Calculated properties

Hf4Zr2CN5 (#12), (010) surface, 4.8 Å thick / DFT-r2SCAN / calculated VBM–CBM gap 0.0 eV
ZrNb2C2 (#71), (100) surface, 4.8 Å thick / BEEF-vdW / calculated VBM–CBM gap 0.0 eV
Sc5Ag4Zn (#123), (110) surface, 7.2 Å thick / DFT-HSE06 / calculated VBM–CBM gap 0.0 eV
TiNb2WCo2 (I4mm) / r²SCAN+rVV10 / calculated VBM–CBM gap 0.0 eV
WRhPt (I4mm), (100) surface, 11.0 Å film / DFT-PBEsol / calculated VBM–CBM gap 0.0 eV
Al2GeS (#122), (110) surface, 9.9 Å thick / DFT-HSE06 / calculated VBM–CBM gap 1.0 eV
MgHgS2, (010) film, about 9 Å thick (on the ordered crystal's own axes), with Zn for the outermost Hg / HISS+SOC / calculated VBM–CBM gap 3.4 eV
ScV3Ir12 (#229) / DFT-r2SCAN / calculated VBM–CBM gap 0.0 eV